{"compound": "TaB", "space_group": "Cmcm", "system": "(001) surface, 4.7 Å film", "method": "DFT (r2SCAN)", "remark": "doubtful: it includes the strain energy of another functional's geometry", "E_surf [J m⁻²]": 3.62}
{"compound": "CsCl-type CoBe", "system": "(110) surface plane, 14.5 Å thick", "method": "DFT-PBEsol", "E_surf [J m⁻²]": 3.08}
{"compound": "Ga₃NPAs", "space_group": "P3m1", "system": "(112̄0) surface plane, 7.5 Å thick", "method": "SevenNet-l3i5 (machine-learned potential)", "E_surf [J m⁻²]": 0.31}
{"compound": "InPb", "space_group": "C2/m", "system": "(010) surface, 10.3 Å film", "method": "DFT-PBEsol", "E_surf [J m⁻²]": 0.46}
{"compound": "orthorhombic NiTiSi", "space_group": "Pnma", "system": "(100) surface plane, 6.1 Å thick", "method": "PET-OMat-S (machine-learned potential)", "E_surf [J m⁻²]": 2.46}
{"compound": "S", "space_group": "Pm3̄m", "system": "(001) surface plane, 20.3 Å thick", "method": "DFT (r2SCAN)", "remark": "doubtful: it includes the strain energy of another functional's geometry", "E_surf [J m⁻²]": -0.14}
{"compound": "KBiS2", "space_group": "R-3m", "system": "(11-20) surface, 12.3 Å film", "method": "DFT-PBEsol", "E_surf [J m⁻²]": 0.40}
{"compound": "C49 ZrSi₂", "system": "(001) surface plane, 9.1 Å thick", "method": "PET-OMat-S (machine-learned potential)", "E_surf [J m⁻²]": 1.53}
{"compound": "o-RuZrP", "system": "(010) surface plane, 7.7 Å thick", "method": "DFT (r2SCAN)", "remark": "doubtful: it includes the strain energy of another functional's geometry", "E_surf [J m⁻²]": 2.43}
{"compound": "D022 Al₃Ti", "system": "(100) surface plane, 5.7 Å thick", "method": "EAM (force field)", "E_surf [J m⁻²]": 0.99}
{"compound": "alpha-Ga₂O₃", "space_group": "R3̄c", "system": "(101̄1) surface plane, 8.3 Å thick", "method": "MACE-MPA-0 (machine-learned potential)", "E_surf [J m⁻²]": 1.16}
{"compound": "TlCl", "space_group": "Fm3̄m", "system": "(001) surface plane, 13.1 Å thick", "method": "DFT-PBE", "E_surf [J m⁻²]": 0.06}
{"compound": "BeCdSn2P4", "space_group": "I-4", "system": "(100) surface, 11.3 Å film", "method": "DFT (r2SCAN)", "E_surf [J m⁻²]": 0.84}
{"compound": "Th2Ga", "space_group": "I4/mcm", "system": "(101) surface, 9.1 Å film", "method": "r2SCAN+D4", "E_surf [J m⁻²]": 1.40}
{"compound": "ordered HgS₀.₅Se₀.₅", "space_group": "Pmc2₁", "system": "(110) surface plane, 11.0 Å thick", "method": "DFT-PBEsol", "E_surf [J m⁻²]": 0.18}
{"compound": "TiGeSi", "space_group": "C2/c", "system": "(001) surface plane, 10.8 Å thick", "method": "DFT (r2SCAN)", "remark": "doubtful: it includes the strain energy of another functional's geometry", "E_surf [J m⁻²]": 1.77}
{"compound": "CrCsS₂", "space_group": "R3̄m", "system": "(112̄0) surface plane, 5.5 Å thick", "method": "DFT (r2SCAN)", "E_surf [J m⁻²]": 0.52}
{"compound": "orthorhombic SnAg₃", "system": "(100) surface plane, 7.2 Å thick", "method": "vdW-DF-C09", "remark": "doubtful: it includes the strain energy of another functional's geometry", "E_surf [J m⁻²]": 1.07}
{"compound": "w-InN", "system": "(112̄0) surface plane, 7.2 Å thick", "method": "DFT-PBE", "E_surf [J m⁻²]": 1.24}
{"compound": "rock-salt NbC", "space_group": "Fm-3m", "system": "(001) surface, 13.5 Å film", "measured": "NbC (Fm-3m): mean surface energy = 2.35 J/m²", "method": "DFT-PBE", "E_surf [J m⁻²]": 1.36}
{"compound": "zinc-blende GaAs", "space_group": "F4̄3m", "system": "(110) surface plane, 10.2 Å thick", "measured": "surface energy = 0.76 J/m² ((110) face, fracture surface energy)", "method": "DFT-PBEsol", "remark": "doubtful: it includes the strain energy of another functional's geometry", "E_surf [J m⁻²]": 0.74}
{"compound": "AgCoY₂Sb₂", "space_group": "R3m", "system": "(112̄0) surface plane, 6.8 Å thick", "method": "DFT-PBEsol", "E_surf [J m⁻²]": 1.19}
{"compound": "VNb₃N₄", "space_group": "P6̄m2", "system": "(112̄0) surface plane, 4.4 Å thick", "method": "DFT-PBE", "E_surf [J m⁻²]": 2.79}
{"compound": "Sn3C2Ge", "space_group": "P3m1", "system": "(11-20) surface, 5.7 Å film", "method": "DFT-PBE", "E_surf [J m⁻²]": 0.35}